InGaZnO$_{4}$ (amorphous, quench rate = 270 K/ps), O atom (bonded to 2 Ga and 1 Zn; 3.73 Å from the defect) at interstitial H (charge -1; as H on metal; nearest metals Ga at 1.8 Å, Zn at 1.8 Å, Zn at 2.0 Å, Ga at 2.7 Å and In at 3.5 Å) by r²SCAN (remark: not checked against measurements; a learned potential made the glass; usually not the lowest form at this charge; without the cell's charged background, about 0.2 eV higher per unit of positive charge; with the core hole its sign may differ) -> initial-state O 1s core-level binding energy shift relative to the O average in the defect-free film -0.41 eV, defect-induced initial-state shift in the O 1s binding energy of the same atom -0.10 eV